First-principles data

[HSE06 (partly with r2SCAN force constants) + T-matrix and Boltzmann transport] 3C-SiC in F-43m, Sb on C's site, charge +1, no free-carrier scattering, 1e20 defects/cm³ (remark: the same calculation in r2SCAN missed its lab check on dopants that give free carriers; the defect's scattering is probably a little low; may not be converged in the phonon mesh): lattice contribution to the thermal conductivity at 200 K = 233 W/(m K), lattice contribution to the thermal conductivity at 400 K = 153 W/(m K), lattice contribution to the thermal conductivity at 600 K = 115 W/(m K)